Crystal & Space group & Method & Remark & Result \\
\hline
MgCd$_{2}$ZnTe$_{4}$ & I$\bar{4}$, No. 82 & r2SCAN+rVV10 & - & elastic constant (C11) 56.2 GPa; elastic constant (C12) 37.3 GPa; elastic constant (C13) 37.3 GPa; elastic constant (C33) 56.3 GPa; elastic constant (C44) 21.5 GPa; elastic constant (C66) 22.0 GPa \\
Mg$_{7}$Ga$_{5}$ & C2/m, No. 12 & r2SCAN & elastically unstable & elastic constant (C46) -7.5 GPa \\
AgCuIn$_{2}$Sn$_{2}$S$_{8}$ & Imm2, No. 44 & r2SCAN & - & elastic constant (C11) 125 GPa; elastic constant (C12) 39.1 GPa; elastic constant (C13) 62.9 GPa; elastic constant (C22) 113 GPa; elastic constant (C23) 62.2 GPa; elastic constant (C33) 96.0 GPa \\
YSc$_{2}$ZrAs$_{4}$ & P2/m, No. 10 & r2SCAN & - & elastic constant (C46) 20.2 GPa \\
TeSe$_{2}$ & P$\bar{3}$m1, No. 164 & r2SCAN+rVV10 & - & elastic constant (C11) 88.3 GPa; elastic constant (C12) 22.3 GPa; elastic constant (C13) 15.7 GPa; elastic constant (C33) 30.4 GPa; elastic constant (C44) 13.2 GPa; elastic constant (C14) -7.4 GPa \\
Sc$_{8}$PtCu$_{2}$ & C2/m, No. 12 & r2SCAN & - & elastic constant (C11) 125 GPa; elastic constant (C12) 49.4 GPa; elastic constant (C13) 59.4 GPa; elastic constant (C22) 134 GPa; elastic constant (C23) 53.5 GPa; elastic constant (C33) 132 GPa \\
Nd$_{3}$UO$_{6}$Cl$_{3}$ & P6$_{3}$/m, No. 176 & r2SCAN & - & elastic constant (C11) 141 GPa; elastic constant (C12) 63.5 GPa; elastic constant (C13) 52.5 GPa; elastic constant (C33) 209 GPa; elastic constant (C44) 43.9 GPa \\
Mg12RuZn6 & R-3 & r2SCAN & - & elastic constant (C15) 9.7 GPa \\
cobalt pyrophosphate (Co$_{2}$P$_{2}$O$_{7}$) & P2$_{1}$/c, No. 14 & r2SCAN+U & - & elastic constant (C46) -10.3 GPa \\
Sr$_{3}$Ir$_{4}$Al$_{4}$ & I$\bar{4}$3m, No. 217 & r2SCAN & - & elastic constant (C11) 162 GPa; elastic constant (C12) 74.2 GPa; elastic constant (C44) 42.9 GPa \\
Zr$_{2}$TiNi$_{2}$Pd$_{2}$As$_{4}$ & Pm, No. 6 & r2SCAN & - & elastic constant (C46) 0.1 GPa \\
C$_{6}$H$_{20}$FeN$_{14}$O$_{8}$ & P$\bar{1}$, No. 2 & r2SCAN+rVV10 & - & elastic constant (C44) 12.0 GPa; elastic constant (C55) 3.4 GPa; elastic constant (C66) 5.8 GPa; elastic constant (C14) 2.8 GPa; elastic constant (C15) 0.5 GPa; elastic constant (C16) 0.6 GPa \\
BaMg$_{11}$Ag & C2/m, No. 12 & r2SCAN & - & elastic constant (C46) 1.4 GPa \\
BaBiO$_{2}$F & P2$_{1}$/m, No. 11 & r2SCAN & - & elastic constant (C11) 40.9 GPa; elastic constant (C12) 26.1 GPa; elastic constant (C13) 24.1 GPa; elastic constant (C22) 96.5 GPa; elastic constant (C23) 25.4 GPa; elastic constant (C33) 61.8 GPa \\
ordered TiGe$_{0.5}$Si$_{1.5}$ & C222$_{1}$, No. 20 & r2SCAN & - & elastic constant (C44) 76.4 GPa; elastic constant (C55) 107 GPa; elastic constant (C66) 114 GPa \\
LuCuW$_{2}$O$_{8}$ & P2/c, No. 13 & r2SCAN & - & elastic constant (C44) 35.0 GPa; elastic constant (C55) 48.7 GPa; elastic constant (C66) 58.6 GPa; elastic constant (C15) -12.0 GPa; elastic constant (C25) 21.5 GPa; elastic constant (C35) -7.0 GPa \\
TlV$_{2}$Cl$_{8}$ & C2/m, No. 12 & r2SCAN+U+rVV10 & - & elastic constant (C44) 3.6 GPa; elastic constant (C55) 6.8 GPa; elastic constant (C66) 5.0 GPa; elastic constant (C15) -1.8 GPa; elastic constant (C25) -2.2 GPa; elastic constant (C35) 1.9 GPa \\
C$_{8}$H$_{8}$N$_{18}$O$_{8}$ & P$\bar{1}$, No. 2 & r2SCAN+rVV10 & - & elastic constant (C45) 1.9 GPa; elastic constant (C46) -1.8 GPa; elastic constant (C56) 0.7 GPa \\
Y$_{2}$MnFeO$_{6}$ & P2$_{1}$/c, No. 14 & r2SCAN+U & - & elastic constant (C44) 114 GPa; elastic constant (C55) 88.7 GPa; elastic constant (C66) 44.8 GPa; elastic constant (C15) -9.9 GPa; elastic constant (C25) 6.5 GPa; elastic constant (C35) -10.9 GPa \\
CrCoP2 & Pmc21 & r2SCAN & - & elastic constant (C11) 230 GPa; elastic constant (C12) 105 GPa; elastic constant (C13) 80.8 GPa; elastic constant (C22) 342 GPa; elastic constant (C23) 105 GPa; elastic constant (C33) 345 GPa \\
Sr2Pb2HoCu3O8 & P21/c & r2SCAN & - & elastic constant (C44) 53.1 GPa; elastic constant (C55) 27.1 GPa; elastic constant (C66) 30.1 GPa; elastic constant (C15) -11.8 GPa; elastic constant (C25) -3.9 GPa; elastic constant (C35) -5.2 GPa \\
CsGaSe$_{2}$-mC64 & C2/c, No. 15 & r2SCAN+rVV10 & - & elastic constant (C11) 41.1 GPa; elastic constant (C12) 22.6 GPa; elastic constant (C13) 18.4 GPa; elastic constant (C22) 41.1 GPa; elastic constant (C23) 18.3 GPa; elastic constant (C33) 49.1 GPa \\
β-germanium diselenide & - & r2SCAN+rVV10 & - & elastic constant (C44) 4.9 GPa; elastic constant (C55) 5.2 GPa; elastic constant (C66) 14.7 GPa; elastic constant (C15) -0.8 GPa; elastic constant (C25) 1.1 GPa; elastic constant (C35) -0.3 GPa \\
Y$_{8}$Ge$_{5}$Se & I$\bar{4}$, No. 82 & r2SCAN & - & elastic constant (C11) 131 GPa; elastic constant (C12) 48.2 GPa; elastic constant (C13) 37.4 GPa; elastic constant (C33) 131 GPa; elastic constant (C44) 31.1 GPa; elastic constant (C66) 30.6 GPa \\